DFT results

## HgBiAs (space group R3m)
PET-OMAD-S (machine-learned potential) results
shear modulus (Hill average): 9.75 GPa
Young's modulus (Hill average): 25.86 GPa
elastic constant C11: 41.77 GPa
elastic constant C12: 23.78 GPa
elastic constant C13: 16.50 GPa
elastic constant C33: 31.31 GPa

## MoRuSi (space group P-6m2)
TPSS results
density of states within about 0.4 eV of the Fermi level: 0.480 states/eV per atom

## Ba3PtPd4Au4 (space group P2), 2 + 2 superlattice
PET-OMat-S (machine-learned potential) results
bulk modulus: 80 GPa

## HfFeIr2Co2AlGa (space group Pm, monoclinic), (2,2) superlattice
HSEsol results
calculated band gap: 0.0 eV